| crystal | symmetry | functional | birefringence Δn | optical refractive index |
|---|---|---|---|---|
| orthorhombic MgMoO6Te | P21212, orthorhombic | r2SCAN, of the electrons alone, at long wavelengths | 0.312 | 2.056 |
| double perovskite BiCl6Cs2Na | - | r2SCAN, of the electrons alone | 0.000 | 1.722 |
| Cs2S2O3·H2O | C2/m | r2SCAN, of the electrons alone, at long wavelengths | 0.085 | 1.675 |
| NbO2I | Pnma | r2SCAN, of the electrons alone, at long wavelengths | 0.226 | 2.518 |
| orthorhombic ClISn | Pnma, orthorhombic | r2SCAN, of the electrons alone, at long wavelengths | 0.370 | 2.459 |
| trigonal CN4TiZr | P3m1, trigonal | r2SCAN, of the electrons alone, at long wavelengths | 0.253 | 2.750 |
| trigonal Br2Ge | P-3, trigonal | r2SCAN, of the electrons alone, at long wavelengths | 0.426 | 2.258 |
| orthorhombic AlCdF5 | Immm, orthorhombic | r2SCAN, of the electrons alone, at long wavelengths | 0.025 | 1.448 |